Computed values

Formula & Theory & Remark & Thermal conductivity (Allen-Feldman, 100 K) [W m⁻¹ K⁻¹] & Thermal conductivity (Allen-Feldman, 150 K) [W m⁻¹ K⁻¹] & Thermal conductivity (Allen-Feldman, 200 K) [W m⁻¹ K⁻¹] & Thermal conductivity (Allen-Feldman, 250 K) [W m⁻¹ K⁻¹] & Thermal conductivity (Allen-Feldman, 400 K) [W m⁻¹ K⁻¹] & Thermal conductivity (Allen-Feldman, 500 K) [W m⁻¹ K⁻¹] \\
\hline
glassy SiNO (atomic ratio Si:N:O = 52:38:10, mass density 2.454 g cm⁻³) & r2SCAN+rVV10 & a learned potential made the glass; this method failed its lab check; its conductivities tend to be low & 0.396 & 0.592 & 0.729 & 0.824 & 0.978 & 1.03 \\